With r²SCAN, we obtain for CoRhGa2 (space group Fm-3m) an E_f of -0.4 eV per atom.